{"formula": "Rh(CH₂CHCH₂)(CO)₂ adsorbed on the Rh(100) surface", "xc": "rev-vdW-DF2", "remark": "this method missed its lab check on binding energies", "harmonic ΔG_ads at 200 °C, 10 Pa [eV]": -2.32, "harmonic ΔG_ads at 300 °C, 10 Pa [eV]": -2.01, "harmonic ΔG_ads at 400 °C, 10 Pa [eV]": -1.71}
{"formula": "AlH(N(CH3)2)2 adsorbed on Al/Cu-terminated θ-CuAl2(101)", "xc": "r2SCAN+rVV10//rev-vdW-DF2", "remark": "the same calculation in rev-vdW-DF2 missed its lab check on binding energies", "harmonic ΔG_ads at 200 °C, 10 Pa [eV]": -1.15, "harmonic ΔG_ads at 300 °C, 10 Pa [eV]": -0.84, "harmonic ΔG_ads at 400 °C, 10 Pa [eV]": -0.53}
{"formula": "NiCp(NO) adsorbed on Al-terminated Ni2Al3(10-11)", "xc": "r2SCAN+rVV10//rev-vdW-DF2", "remark": "the same calculation in rev-vdW-DF2 missed its lab check on binding energies; some starts fell apart, so it may be short-lived", "harmonic ΔG_ads at 200 °C, 10 Pa [eV]": -2.32, "harmonic ΔG_ads at 300 °C, 10 Pa [eV]": -2.05, "harmonic ΔG_ads at 400 °C, 10 Pa [eV]": -1.78}
{"formula": "F(ads) on CoSi₂(110), Co/Si-terminated", "xc": "RPBE//rev-vdW-DF2", "remark": "the same calculation in rev-vdW-DF2 missed its lab check on binding energies", "harmonic ΔG_ads at 200 °C, 10 Pa [eV]": -3.60, "harmonic ΔG_ads at 300 °C, 10 Pa [eV]": -3.39, "harmonic ΔG_ads at 400 °C, 10 Pa [eV]": -3.18}
{"formula": "H₂O₂ adsorbed on the Co(0001) surface", "xc": "optB88-vdW//rev-vdW-DF2", "remark": "the same calculation in rev-vdW-DF2 missed its lab check on binding energies; some starts fell apart, so it may be short-lived", "harmonic ΔG_ads at 200 °C, 10 Pa [eV]": 0.49, "harmonic ΔG_ads at 300 °C, 10 Pa [eV]": 0.71, "harmonic ΔG_ads at 400 °C, 10 Pa [eV]": 0.93}
{"formula": "cod adsorbed on Ir(100)", "case": "cod: 1,5-cyclooctadiene", "xc": "optB88-vdW//rev-vdW-DF2", "remark": "the same calculation in rev-vdW-DF2 missed its lab check on binding energies", "harmonic ΔG_ads at 200 °C, 10 Pa [eV]": -1.31, "harmonic ΔG_ads at 300 °C, 10 Pa [eV]": -1.01, "harmonic ΔG_ads at 400 °C, 10 Pa [eV]": -0.71}
{"formula": "cyclo[C(CH2)CHCHCHCH] adsorbed on Hf/N-terminated HfN(100)", "xc": "optB88-vdW//rev-vdW-DF2", "remark": "the same calculation in rev-vdW-DF2 missed its lab check on binding energies", "harmonic ΔG_ads at 200 °C, 10 Pa [eV]": -2.14, "harmonic ΔG_ads at 300 °C, 10 Pa [eV]": -1.87, "harmonic ΔG_ads at 400 °C, 10 Pa [eV]": -1.60}
{"formula": "Ti(N(CH3)2)3Cp adsorbed on N/Ti-terminated TiN(100)", "xc": "optB88-vdW//rev-vdW-DF2", "remark": "the same calculation in rev-vdW-DF2 missed its lab check on binding energies", "harmonic ΔG_ads at 300 °C, 10 Pa [eV]": 0.79, "harmonic ΔG_ads at 400 °C, 10 Pa [eV]": 1.15}
{"formula": "CH₃C(O)CHCCH₂ adsorbate on the Al/Ru-terminated RuAl(110) facet", "xc": "RPBE//rev-vdW-DF2", "remark": "the same calculation in rev-vdW-DF2 missed its lab check on binding energies", "harmonic ΔG_ads at 200 °C, 10 Pa [eV]": -0.22, "harmonic ΔG_ads at 300 °C, 10 Pa [eV]": 0.10, "harmonic ΔG_ads at 400 °C, 10 Pa [eV]": 0.41}
{"formula": "SiH2I2 adsorbed on Si/Ti-terminated Ti5Si3(0001)", "xc": "rev-vdW-DF2", "remark": "this method missed its lab check on binding energies; the program warned about an electronic state; an adsorbate has partly split; some starts fell apart, so it may be short-lived", "harmonic ΔG_ads at 200 °C, 10 Pa [eV]": -1.85, "harmonic ΔG_ads at 300 °C, 10 Pa [eV]": -1.58, "harmonic ΔG_ads at 400 °C, 10 Pa [eV]": -1.32}
{"formula": "cyclic CH(SiI₃)CHCHCHCH adsorbed on Si-terminated Mo₅Si₃(110)", "xc": "optB88-vdW//rev-vdW-DF2", "remark": "the same calculation in rev-vdW-DF2 missed its lab check on binding energies; some starts fell apart, so it may be short-lived", "harmonic ΔG_ads at 200 °C, 10 Pa [eV]": -0.27, "harmonic ΔG_ads at 300 °C, 10 Pa [eV]": 0.06, "harmonic ΔG_ads at 400 °C, 10 Pa [eV]": 0.39}
{"formula": "SiBr₃N(CH₃)₂/ZrSi₂(021) (c < a < b setting, Si-terminated)", "xc": "optB88-vdW//rev-vdW-DF2", "remark": "the same calculation in rev-vdW-DF2 missed its lab check on binding energies", "harmonic ΔG_ads at 200 °C, 10 Pa [eV]": 0.52, "harmonic ΔG_ads at 300 °C, 10 Pa [eV]": 0.80, "harmonic ΔG_ads at 400 °C, 10 Pa [eV]": 1.09}